Formula & Case & Functional & Remark & Mean length of its Hf–O bonds with the surface prior to the kick [Å] & pre-recoil Cl–Hf bond distance between the kicked species and the surface [Å] & pre-kick mean Hf-Cl bond length in the group [Å] & Summed Bader atomic charges of the moiety before the momentum kick [e] & Bader partial charge on the recoil hafnium atom before it is kicked [e] & Average net atomic charge (Bader) per Hf atom bonded to it before the recoil is applied [e] \\
\hline
amorphous HfO2 with 6.7 OH per nm², then modified (added HCl: 5.0 per nm²) & recoil ejection of HfCl3 from the surface, kick along the outward normal to the group HfCl3 as a whole with ligands that it shared with its neighbours, which has 4 Hf-O and 1 Cl-Hf bonds to the surface and whose Hf lies 1.85 Å below the highest atom, 1.19 nm² cell at 0 K & DFT (r2SCAN) & a learned potential made the glass & 2.13 & 2.66 & 2.57 & 0.48 & 2.56 & 2.59 \\